Computed values

crystal & symmetry & case & theory & remark & result \\
\hline
Au1 Bi3 Co1 & #11 & +2% (001) biaxial strain, out-of-plane dimension fixed & r2SCAN & - & calculated band gap 0.0 eV \\
Mg1 N1 Zr3 & #47 & - & r2SCAN & - & resistivity at 300 K 37 μΩ cm \\
Bi2 O7 Sr2 & #74 & -1% (010) biaxial strain & HSE06 & without LO-TO splitting & top optical phonon 728 cm⁻¹ \\
Au1 Cu2 S4 Sb1 & #121 & - & r2SCAN+SOC & doubtful: it includes the strain energy of another functional's geometry & energy of formation -0.2 eV per atom \\